Computed values

According to DFT-r2SCAN, ThIr₂Zn₃ (P6/mmm) has a net moment of 0.0 μB per atom.
At the DFT-r2SCAN level, Li₇Pb₅ (P4/mmm) shows a net moment of 0.0 μB per atom.
At the DFT-r2SCAN level, cubic CsTaO₃ shows a net moment of 0.0 μB per atom.
According to DFT-r2SCAN, Ba₂NdSbO₆ (R3̄) (remark: 4f moments left out) has a net moment of 0.0 μB per atom.
According to DFT-r2SCAN, LaAgNb₄O₁₂ (P2) has a net moment of 0.0 μB per atom.
At the DFT-PBEsol level, SrZn(CN₂)₂ (I4̄2d) shows a net moment of 0.0 μB per atom.
At the r2SCAN+D4 level, AgAuCl₄ (C2/c) shows a net moment of 0.0 μB per atom.
At the DFT-r2SCAN level, LiCu₃N (Pm3̄m) shows a net moment of 0.0 μB per atom.
According to DFT-r2SCAN, Pt₃AuB (P6̄2m) has a net moment of 0.0 μB per atom.
At the r2SCAN+rVV10 level, stannite Cu₂CdSnSe₄ (I4̄2m) shows a net moment of 0.0 μB per atom.
At the DFT-r2SCAN level, KVO₂(OH)₂ (Fdd2) shows a net moment of 0.0 μB per atom.
According to DFT-PBEsol, Y₂C₂S (C2/m) has a net moment of 0.0 μB per atom.
At the DFT-r2SCAN level, PdAlO₂ (P6₃/mmc) shows a net moment of 0.0 μB per atom.
According to DFT-PBEsol, RbLi₆Te (P4/mmm) has a net moment of 0.0 μB per atom.
At the r2SCAN+rVV10 level, HgTlSb (P6₃/mmc) shows a net moment of 0.0 μB per atom.
At the r2SCAN+D4 level, LaAsTe (P21/m) shows a net moment of 0.0 μB per atom.